Calculated properties

| Crystal | Space group | System | Functional | Remark | Result |
|---|---|---|---|---|---|
| spinel FeCr2S4 | Fd-3m | biaxial ε∥ = -0.5%, (001) plane | PET-OMat-S (machine-learned potential) | not the ground state | E(ε) − E(0) 0.299 meV/atom; average of the two in-plane principal stresses (tension taken as positive) -0.590 GPa |
| Ge1 O8 Si1 Sn2 | Pmmm | - | HSE06@PBE | - | calculated smallest direct gap 2.712 eV |